First-principles data

Y2Cu2Ga [#65], (110) slab, 11.6 Å slab by HSE (remark: doubtful: it includes the strain energy of another functional's geometry) → surface energy 1.28 J/m²
SrPdTe [I41md], (110) surface, 4.7 Å film by r²SCAN → surface energy 0.57 J/m²
Hf5N4 [#87], (100) slab, 14.2 Å slab by GGA-PBEsol → surface energy 2.35 J/m²
BaAg2 [#191], (11-20) slab, 14.4 Å slab by DFT-LDA (remark: doubtful: it includes the strain energy of another functional's geometry) → surface energy 0.76 J/m²
ordered Mg0.5Hg0.5S [#26], (110) slab, 10.6 Å slab by r2SCAN+rVV10 (remark: doubtful: it includes the strain energy of another functional's geometry) → surface energy 0.50 J/m²
CaRuCoSi2 [#119], (100) slab, 10.0 Å slab by r²SCAN → surface energy 2.03 J/m²
Hf2NiGeSi [C2/m], (010) surface, 3.9 Å film by r2SCAN+rVV10 (remark: doubtful: it includes the strain energy of another functional's geometry) → surface energy 2.46 J/m²
Ca4BiTe2Br [#139], (100) slab, 12.5 Å slab by GAM (remark: doubtful: it includes the strain energy of another functional's geometry) → surface energy 0.23 J/m²
Pd4Ni2Ge2Si [#38], (010) slab, 16.3 Å slab by PET-OMat-S (machine-learned potential) → surface energy 1.41 J/m²
Ga4SiO8 [#12], (001) slab, 15.1 Å slab by HSEsol (remark: doubtful: it includes the strain energy of another functional's geometry) → surface energy 1.64 J/m²
SrPSe3 [#14], (100) slab, 11.5 Å slab by r²SCAN (remark: doubtful: it includes the strain energy of another functional's geometry) → surface energy 0.25 J/m²
CsRbSb2S4 [#5], (100) slab, 7.9 Å slab by vdW-DF-C09 (remark: doubtful: it includes the strain energy of another functional's geometry) → surface energy 0.25 J/m²
GdPt2Ge2 [#129], (100) slab, 4.3 Å slab by PET-OMat-S (machine-learned potential) → surface energy 0.95 J/m²
VWGeSi3 [#99], (110) slab, 11.3 Å slab by MACE-MPA-0 (machine-learned potential) → surface energy 1.64 J/m²
TiTa2NbC4 [#123], (110) slab, 4.4 Å slab by GGA-PBEsol → surface energy 2.00 J/m²
TiCoNiZn [#119], (100) slab, 5.8 Å slab by r2SCAN+rVV10 → surface energy 2.66 J/m²
Sc2Au4ZnGa [#166], (10-10) slab, 6.6 Å slab by PET-OMAD-S (machine-learned potential) → surface energy 1.19 J/m²
BaIrAs2 [#63], (001) slab, 11.3 Å slab by GGA-PBEsol → surface energy 0.78 J/m²
La4N2O [#166], (11-20) slab, 3.6 Å slab by vdW-DF-cx (remark: doubtful: it includes the strain energy of another functional's geometry) → surface energy 1.10 J/m²
K2TeBr4I2 [#12], (001) slab, 12.9 Å slab by GGA-PBEsol → surface energy 0.06 J/m²
TiSi2C3 [#156], (11-20) slab, 7.8 Å slab by r²SCAN → surface energy 2.38 J/m²
Ba3Sc2Bi4 [#12], (110) slab, 13.8 Å slab by GGA-PBEsol → surface energy 0.56 J/m²
Ti3SiC [Pnma], (001) surface, 11.8 Å film by HSE (remark: doubtful: it includes the strain energy of another functional's geometry) → surface energy 2.56 J/m²
Cs2KIrH6 [#225], (110) slab, 9.3 Å slab by HSE → surface energy 0.32 J/m²